compound; space group; case; method; remark; result
Pt3Cu8; C2/m; neutral C interstitial, 33-atom cell; HSEsol; doubtful: the k-mesh, or the interpolation on it, may be too coarse; near-Fermi-level density of states (DOS, window half-width ≈ 0.4 eV) 0.258 states/eV per atom
BiSn4P2; C2/m; -; DFT-r2SCAN; -; volume per atom 25.8 A^3/atom
TaCo2Al; Fm-3m; Sn substituting for Ta, 1 in 8; DFT-PBEsol; -; "near-Fermi-level density of states (DOS, window half-width ≈ 0.4 eV) 0.592 states/eV per atom; spin polarization P close to the Fermi level -6.11 %; total magnetic moment per cell 13.75 Bohr magnetons; maximum local spin moment 0.964 Bohr magnetons"
CsHSe; R3m; neutral interstitial H (H_i), 36 atoms/cell; RS-DDH; -; "theoretical E_gap (HOMO-LUMO) 3.146 eV; total magnetic moment per cell 1 Bohr magnetons; maximum local spin moment 0.519 Bohr magnetons"
SnZn2SeS3; Cm; -; DFT-HSE06; -; "crystallographic density Dx 4.311 g/cm3; average nearest-neighbor distance ⟨dNN⟩ 2.382 Å; unit cell dimension a 7.754 Å; length of lattice vector b 7.858 Å; c-axis lattice parameter 5.370 Å; conventional unit-cell parameter β 91.08 degrees"
InZnZr4(1 1 0) surface; C2/m; film thickness 10.9 Å; DFT-r2SCAN; -; near-Fermi-level density of states (DOS, window half-width ≈ 0.2 eV) 0.674 states/eV per atom
Zn2CuTi3(1 1 0) surface; P4/mmm; film thickness 7.8 Å; DFT-r2SCAN; -; "average nearest-neighbor distance ⟨dNN⟩ 2.638 Å; slab thickness between the outermost nuclei 5.922 Å; shortest interatomic contact 2.552 Å"
PdSrSb(11-20) surface; P-6m2; film thickness 4.5 Å; HISS+SOC; -; work function φ 4.34 eV
NiTbMg; Cmcm; -; DFT-PBEsol; -; magnetization M 2.04 Bohr magnetons per atom
TaNbMo2S8; Pmm2; neutral Mo vacancy (site 1 of 2), 24-atom cell; rVV10; -; near-Fermi-level density of states (DOS, window half-width ≈ 0.4 eV) 0.715 states/eV per atom
H8CdCuO4Cl4; P-1; -; DFT-PBEsol; -; "unit cell dimension a 3.985 Å; length of lattice vector b 6.979 Å; c-axis lattice parameter 8.427 Å"
MnSr2S2F2; P-4m2; -; PBEsol+DMFT; -; "maximum dynamically screened moment of a d shell in the paramagnetic state 4.697 Bohr magnetons; maximum short-time (τ = 0) d-shell moment 4.730 Bohr magnetons"